First-principles data

Q: What does r2SCAN+U give for SmTiO3 [Pnma]?
A: The average on-site harmonic force constant for samarium is 205 N/m, the average on-site harmonic force constant for titanium is 294 N/m and the average on-site harmonic force constant for oxygen is 166 N/m.

Task: estimate the r2SCAN+rVV10 result for KLaSiSe4 [P2_1, No. 4].
Answer: average on-site harmonic force constant for potassium 22 N/m, average on-site harmonic force constant for lanthanum 106 N/m, average on-site harmonic force constant for silicon 258 N/m and average on-site harmonic force constant for selenium 113 N/m

Q: What does r2SCAN give for NaSmS2 [R-3m]?
A: The average on-site harmonic force constant for sodium is 30 N/m, the average on-site harmonic force constant for samarium is 137 N/m and the average on-site harmonic force constant for sulfur is 95 N/m.

Task: estimate the r2SCAN+rVV10 result for BiTaF8 [P2_1/m, No. 11].
Answer: average on-site harmonic force constant for bismuth 217 N/m, average on-site harmonic force constant for tantalum 729 N/m and average on-site harmonic force constant for fluorine 141 N/m